Computed values

r2SCAN gives hexagonal Al3PdAg2Zr3 [P-62m] an enthalpy of formation of -0.48 eV atom⁻¹.